Simulation summary

| Formula | System | Method | Remark | Result |
|---|---|---|---|---|
| gaseous Te(OH)(OtBu) | name: (tert-butoxo)(hydroxo)tellurium | ωB97M-V//ωB97X-D3(BJ) | not checked against measurements | vertical ionization potential 8.11 eV; AIE 7.81 eV; electron affinity (adiabatic) 1.06 eV; VDE (anion) 2.79 eV |
| gaseous Pt(OH)(acac) | name: (acetylacetonato)(hydroxo)platinum | r2SCAN-D4//ωB97X-D3(BJ) | not checked against measurements | vertical ionization potential 7.84 eV; AIE 7.50 eV; vertical first electron affinity 1.05 eV; electron affinity (adiabatic) 1.52 eV; VDE (anion) 2.15 eV |